With PBEsol on HSE06 geometries, we obtain for Si_Zr-C_O in m-ZrO2 (charge +3, spin 1/2, on the O site with 3 Zr at a mean 2.09 Å, about C1 symmetry, nucleus: Zr with 7 O at 2.03 to 2.35 Å, 3.37 Å from the atom with the most spin) (remark: the isotropic part lacks core polarization) an axial hyperfine parameter b of ⁹¹Zr (defined by A∥ = a + 2b) of -1.21 MHz.
Calculations on a regular As-As bond near the Al2O3/As-terminated GaAs(001) interface (1.5 Å into the GaAs from interface 2, the lower As-terminated (001) face of GaAs against Al2O3, at a site bonded to 1 Al + 1 As + 2 Ga, Fermi level at the VBM of GaAs) with hybrid DFT (HSE06) (remark: one site in one model; a charge may be bound only by the small cell; not checked against measurements) yield a formation energy from the neutral site as built, charge -1 of 1.28 eV.
Calculations on Nb diffusion along the Σ7 (321)[-111] symmetric tilt grain boundary in bcc Mo with DFT (PBEsol) (remark: the same calculation in r2SCAN missed its lab check; may depend on the cell's width) yield an Em of the Nb interstitial/interstitialcy along [1-45] of 3.05 eV.
Calculations on a shorted capacitor of wurtzite Al0.67Sc0.33N (0001) between W(110) electrodes (8 cation planes thick, ordered alloy with zigzag chains of the rarer cation, bcc W strained to fit the film, abrupt single-domain model, with 1 N added for each outermost cation at its top interface, polarized away from the top interface) with r2SCAN+rVV10 (remark: the same calculation in HSE06 missed its lab check; an electrode reconstructed) yield a Φn (P pointing away from the interface) of 2.40 eV, a Schottky barrier for electrons ΦBn (P toward the contact) of 1.33 eV, a p-type Schottky barrier with polarisation pointing away from the interface of 0.61 eV and a Φp (P pointing toward the interface) of 1.68 eV.
Calculations on Al-P co-doped m-Hf0.5Zr0.5O2 (P21/c), 3.12 cat% Al and 3.12 cat% P (zero stress, one Hf15Zr15AlPO64 special quasirandom structure (SQS)) with DFT (LDA) (remark: not checked against measurements) yield a min(apc, bpc, cpc) of 5.090 Å, a pseudocubic lattice parameter bpc, with apc ≤ bpc ≤ cpc of 5.091 Å and a pseudocubic long-axis length of 5.277 Å.
With r2SCAN+rVV10, we obtain for a single F adatom on W(211) (remark: not checked against measurements; the program warned about an electronic state; the slab's magnetism may be an artefact) an Ead, free-atom reference (negative for exothermic adsorption) of -5.956 eV.
Calculations on Ti on Hf's site next to interstitial Li in monoclinic HfO2 [P21/c] (net spin 0 μB at charge +1 and 1 μB at charge 0) with HISS (remark: the host also self-traps holes; such values missed their lab check) yield a PL FWHM (0 K, hole capture, initial charge 0) of 0.52 eV.
Calculations on a C atom (bonded to 2 H, N and C; one of 6 alike) of intact adsorbed Ta(NtBu)(NEt2)3 on NiSi(010) (clean surface, Pnma indexing, b = shortest axis) (adsorbate coverage of 0.44 per nm²) with r2SCAN+rVV10 (remark: the thin slab distorts; the surface is metastable, as it has a lower form) yield a min. C-H bond distance of 1.09 Å, a longest C–H bond length of 1.10 Å, a C–N bond length of 1.46 Å, an interatomic distance between bonded C atoms of 1.52 Å and a height along the surface normal, measured from the adsorbate-free slab's topmost heavy atom of 4.9 Å.